{"formula": "anatase TiO2 with 5 Ti replaced by Sn in a supercell of 8 formula units", "case": "space group P2, single quasi-random configuration, referred to ideal anatase axes with a ≤ b, one domain at 0 K, cell clamped at its stress-free size and shape", "xc": "DFT (LDA)", "remark": "the same calculation in r2SCAN+rVV10 missed its lab check", "large-signal εr (E ∥ b, ±1 MV/cm)": 15.5, "b-axis polarization induced by an electric field of 1 MV/cm [μC cm⁻²]": 1.28, "volumetric capacitive energy density at 1 MV cm⁻¹ along b [J/cm³]": 0.64}
{"formula": "SnHF + H⁺ + 2e⁻ channel in the electron ionization of gas-phase SnH2F", "xc": "ωB97M-V//ωB97X-D3(BJ)", "remark": "not checked against measurements", "thermochemical onset at 0 K [eV]": 14.98}